Computed values

Compound  Case  Method  Remark  Result
isolated neutral P–Cs atom pair  lowest electronic state found, relative to the separated-atom limit  scalar-relativistic Hartree-Fock  not checked against measurements  interaction energy (2 Å apart) 5.037 eV; interaction energy (2.2 Å apart) 3.120 eV; interaction energy (2.4 Å apart) 1.740 eV; interaction energy (2.6 Å apart) 0.670 eV
cerium-doped HfO2 in the polar Pca2_1 phase, Ce on 6.25% of cation sites  (111) film, in-plane biaxial strain +3%, a single quasi-random Hf30Ce2O64 configuration  DFT-r2SCAN  not checked against measurements  lattice constant a 5.345 Å; lattice constant b 5.130 Å; lattice constant c 5.136 Å